DFT results

r2SCAN gives MoW₂ in Cmcm a calculated E_gap of 0.0 eV.